Crystal	Case	Method	Remark	Initial-state In 1s core-level shift (CLS) from the mean In binding energy in the defect-free film [eV]	Initial-state In 1s core-level binding energy shift relative to the same atom in the defect-free structure [eV]
amorphous form of InGaZnO4	In atom (neighbours O at 2.06, 2.09, 2.11, 2.17 and 2.18 Å; nearest metal Ga at 2.91 Å; 2.55 Å from the defect) at interstitial H (charge +1; as a hydroxyl; nearest metals In at 2.6 Å, In at 2.6 Å, In at 2.8 Å, Ga at 3.3 Å and In at 3.3 Å)	r2SCAN	not checked against measurements; a learned potential made the glass; without the cell's charged background, about 0.2 eV higher per unit of positive charge; with the core hole its sign may differ	0.01	0.42